Calculated properties

Q: What does r²SCAN+rVV10 give for one Au adatom on strained Ag(111) (εxx = εyy = +1.5%)?
A: The nearest Ag neighbor distance in the transition-state geometry of the most favorable hop is 2.63 Å, the transition-state height above the clean surface's topmost atom, for the lowest-barrier hop is 2.00 Å, the Bader charge at the transition state of the lowest-barrier hop is -0.33 e and the magnitude of the adatom's Hirshfeld magnetic moment (spin only) at the easiest hop's transition state is 0.00 μB.